NbTi3O8 (space group Pmm2, #25), neutral missing O atom (site 6 of 6), supercell of 24 atoms by DFT (LDA) -> DOS near EF (about ±0.4 eV) 0.487 states/eV per atom
MoNbS4 (space group P-6m2, #187), neutral missing Mo atom, supercell of 24 atoms by PBE+D3(BJ) -> DOS near EF (about ±0.4 eV) 0.713 states/eV per atom
C11b WSi2, (001) biaxial strain, ε∥ = -0.5% by DFT (PBEsol) -> DOS near EF (about ±0.4 eV) 0.134 states/eV per atom
Nb2AsP (space group Imm2, #44), neutral missing As atom, supercell of 36 atoms by DFT (PBE) -> DOS near EF (about ±0.4 eV) 0.408 states/eV per atom
Ta3ReS4Te4 (space group Pm, #6) by r2SCAN+rVV10 (remark: doubtful) -> DOS near EF (about ±0.4 eV) 0.383 states/eV per atom
MgZn2As2P4 (space group P-42m, #111), neutral missing Mg atom, supercell of 36 atoms by DFT (LDA) -> DOS near EF (about ±0.4 eV) 0.289 states/eV per atom
β-tin Si (space group I41/amd) by SCC-DFTB (tight binding) -> DOS near EF (about ±0.4 eV) 0.388 states/eV per atom
NbPt2Al3 (space group Pmc21, #26), Pd at the Pt position (9-fold site), doped with 25% palladium by DFT (LDA) -> DOS near EF (about ±0.4 eV) 0.469 states/eV per atom